DFT results

Calculations on tetragonal calcium molybdate (I41/amd) with rMS-RPBEl yield a ΔHf of -2.4 eV per atom. Experiment gives CaMoO4 (I41/a) a formation enthalpy of -1541.4 kJ/mol, or -2.6626 eV/atom (single crystal, 298 K). Calculations on monoclinic CsLiMgS2 (C2/m) with r2SCAN+rVV10 yield a ΔHf of -1.6 eV per atom. Calculations on monoclinic Ba3Ca3SeS5 (Cm) with DFT-r2SCAN yield a ΔHf of -2.4 eV per atom. Calculations on orthorhombic TiPd5 (Cmmm) with DFT-HSE06 yield a ΔHf of -0.6 eV per atom.